Simulation summary

Within r2SCAN, RhNiF6 (R-3) (+2.4% (0001) biaxial strain, out-of-plane dimension fixed) is found to have a lowest optical phonon at the zone centre (negative if imaginary) of 131.7 cm⁻¹. Sr2CaSbCl3 (P4/mmm) was studied in r2SCAN, where its mean electronic relative permittivity equals 3.938 and its long-wavelength refractive index (mean over directions) equals 1.985. Within r2SCAN, HfRbCsCl6 (F-43m) is found to have a volume of 30.8 Å³ per atom. BiNi2In2Sb (P-4m2) was studied in r2SCAN, where its density equals 8.980 g/cm³, its mean distance to the nearest neighbour equals 2.713 Å, its mean distance from Sb to its 4 nearest neighbours equals 2.676 Å and its mean distance from Bi to its 4 nearest neighbours equals 2.786 Å. Within MS-PBEl, ZnSbO2F (P21/m) is found to have a hole mass (harmonic mean over directions) of 1.488 m_e. Within MACE-MPA-0 (machine-learned potential), Ga4LuY3 (Cm) is found to have a bulk modulus of 59 GPa. Within DSH, ZrHfS3Se (Pm) (uniaxial [001] strain of -1%) is found to have a computed smallest direct gap of 1.900 eV. Al2Pt6B (Fm-3m) was studied in HSE06, where its computed band gap equals 0.00 eV. Within LDA, PtSrGe3 (Fmm2) is found to have a volume of 19.9 Å³ per atom. Ga2AgLiS4 (I-42m) ((001)-plane biaxial strain: -1.2%) was studied in SevenNet-l3i5 (machine-learned potential), where its volume equals 20.8 Å³ per atom. Zn4HgCdTe6 (P3m1) was studied in PET-OMat-S+D3(BJ) (machine-learned potential), where its elastic constant C44 equals 14.16 GPa, its Poisson's ratio (Hill average) equals 0.330, its longitudinal speed of sound in a polycrystal equals 3.288 km/s, its transverse speed of sound in a polycrystal equals 1.657 km/s and its elastic Debye temperature equals 177.3 K. Zr2SbS (R3m) (on the lattice of Ti2SbS) was studied in r2SCAN, where its mean distance to the nearest neighbour equals 2.532 Å and its mean distance from the Zr site to its 3 nearest neighbours equals 2.445 Å.